Simulation summary

Formula; Space group; System; Functional; Bond length N-N (at the defect) [Å]
wurtzite AlN; P63mc; Y on Al's site next to interstitial N, charge -1, Cs symmetry; PBEsol at r2SCAN's lattice; 1.480